Computed values

Task: estimate the the study of adsorption in HSE06 (starting from r²SCAN's structures) result for the (011̄2) facet of ZrNb₂C₃ (P3̄m1).
Answer: adsorption energy of O by HSE06 0.093 eV

Task: estimate the r²SCAN result for Cu₂GeTeS₂ (Imm2).
Answer: calculated least direct gap 0.48 eV

Q: What does HSE give for Na₂PdP₂O₇ (C2/c)?
A: The calculated least direct gap is 3.76 eV and the calculated band gap with spin-orbit coupling is 3.68 eV.

Task: estimate the r²SCAN result for SrB2O4 (Pbcn).
Answer: density 3.35 g/cm³, energy above competing phases -12 meV/atom and cohesive energy 6.54 eV/atom